Calculated properties

YPt3P in P4mm, no. 99, -3% equibiaxial strain in (001), other strain components zero
functional: HSEsol
remark: without LO-TO splitting
highest phonon wavenumber at q = 0 (without LO–TO splitting): 508 cm-1

half-Heusler NbIrSn
functional: hybrid DFT (HSE06)
calculated energy band gap: 1.33 eV

CsCl-type CoSi in Pm-3m, -1.5% biaxial strain in the (001) plane
functional: hybrid DFT (HSE06)
average volume per atom: 10.4 Å³/atom

Nb2Pd3Pt3 in C222, no. 21
functional: DFT (PBEsol)
speed of sound (longitudinal, polycrystalline): 5.175 km s⁻¹
polycrystalline transverse sound velocity: 2.694 km s⁻¹
elastic-constant Debye temperature TD: 362.4 K